DFT results

Q: What does HSE06 give for the B–N complex (B<sub>N</sub>–N<sub>B</sub>) in h-BN in P6<sub>3</sub>/mmc, #194 (at the measured lattice, charge +1, spin 1/2, about Cs symmetry, nucleus: B with 3 N at 1.37 to 1.45 Å, 1.45 Å from the atom with the most spin)?
A: The quadrupole coupling eQVzz/h of ¹¹B is 3.71 MHz, the field-gradient asymmetry η is 0.49, the net spin on the atom (in its Voronoi cell) is 0.016 electrons, the net s spin on the atom (in its PAW sphere) is -0.002 electrons and the net p spin on the atom (in its PAW sphere) is 0.004 electrons.